Calculated properties

MoPd2 (#166) was studied in GGA-PBEsol, where its density of states within about 0.2 eV of the Fermi energy equals 1.055 states/eV per atom, its average electron speed at the Fermi level equals 4.204 10⁵ m/s, its unscreened plasma energy averaged over polarisation directions equals 6.877 eV, its intraband plasma frequency ω_p (E ∥ ab) equals 7.611 eV, its unscreened plasma frequency along c equals 5.101 eV and its orientationally averaged ρλ figure of merit equals 6.172 10⁻¹⁶ Ω m².

ZnIn2 (#140) (lattice fixed to that of AgIn2) was studied in r²SCAN+SOC, where its density of states within about 0.2 eV of the Fermi energy equals 0.361 states/eV per atom.

Within r²SCAN-L, TiTaNbAl5 (#123) is found to have a density of states within about 0.2 eV of the Fermi energy of 0.333 states/eV per atom.

Within HSE06, CdSnO2 (#122) (lattice fixed to that of CdZnO2) is found to have a density of states within about 0.2 eV of the Fermi energy of 0.202 states/eV per atom.

Within v2-sregTM, TaTi2 (Cmmm) is found to have a density of states within about 0.2 eV of the Fermi energy of 2.056 states/eV per atom.

δ-AuSn (#194) (+1.2% biaxial strain parallel to (0001)) was studied in vdW-DF, where its density of states within about 0.2 eV of the Fermi energy equals 0.389 states/eV per atom, its average electron speed at the Fermi level equals 10.45 10⁵ m/s, its strain energy equals 1.760 meV per atom and its average in-plane stress (σ_xx + σ_yy)/2 (tensile > 0) equals 0.953 GPa.

Within HSE12, YSc2InN (#123) is found to have a density of states within about 0.2 eV of the Fermi energy of 0.376 states/eV per atom, a Voigt–Reuss–Hill shear modulus of 84.39 GPa, a Young's modulus (Voigt–Reuss–Hill average) of 200.7 GPa, a single-crystal elastic constant C11 of 208.7 GPa, a single-crystal elastic constant C12 of 70.18 GPa and a single-crystal elastic constant C13 of 46.01 GPa.

Within GGA-PBEsol, Ir2Si (#189) (lattice fixed to that of Pt2Si) is found to have a density of states within about 0.2 eV of the Fermi energy of 1.147 states/eV per atom.

Within TM, Ti4N3O (#65) is found to have a density of states within about 0.2 eV of the Fermi energy of 0.398 states/eV per atom.

Li7Zn (#225) was studied in MS0, where its density of states within about 0.2 eV of the Fermi energy equals 0.460 states/eV per atom.

In4Bi (P-3m1) (+0.8% uniaxial strain along [1-100]) was studied in r²SCAN, where its density of states within about 0.2 eV of the Fermi energy equals 0.418 states/eV per atom, its strain energy equals 0.115 meV per atom and its σ (uniaxial, tension positive) equals 0.171 GPa.

Within r²SCAN, HfRe (Pm-3m) (on the lattice of TiRe) is found to have a density of states within about 0.2 eV of the Fermi energy of 0.515 states/eV per atom, an average electron speed at the Fermi level of 9.338 10⁵ m/s, an unscreened plasma energy averaged over polarisation directions of 9.095 eV and an orientationally averaged ρλ figure of merit of 5.892 10⁻¹⁶ Ω m².